Computed values

- monoclinic hafnium oxide in #14, tin substitutional on hafnium neighboring an yttrium substitutional on hafnium, q = -1: r²SCAN (remark: such values missed their lab check, which had only other elements) initial-state Hf 4f binding-energy shift from the perfect crystal (one atom 2.8 Å from the defect's centre) -0.40 eV, initial-state Hf 4f binding-energy shift from the perfect crystal (one atom 3.1 Å from the defect's centre) -0.23 eV